Sn_Si at the C49-TiSi2(021)/Si(110) interface, areal density 1.19 × 10¹⁴ cm⁻² by HSE (remark: the contact is strongly strained; an idealized interface; the same calculation in r2SCAN failed its lab check) → relative energy when substituting for Si in the bulk-like region of Si (main interface site = 0) 0.64 eV, relative energy (Si site in the 3rd Si atomic layer vs. main interface site) 0.49 eV, energy difference ΔE for Si-site substitution in the first Si atomic layer, measured from the main interface site 0.00 eV, site energy of the impurity at a bulk Si lattice site in C49-TiSi2 with respect to the main interface site 1.12 eV
hafnium oxide (011) (Pbca) with a monoclinic niobium pentoxide (100) overlayer by r2SCAN+rVV10 with HSE06 band edges → VBM of the film relative to the substrate -0.36 eV, CBM of the film relative to the substrate -2.27 eV